Simulation summary

With r²SCAN, we obtain for As1 La1 S1 [Pnma, #62] a heat of formation of -1.91 eV/atom.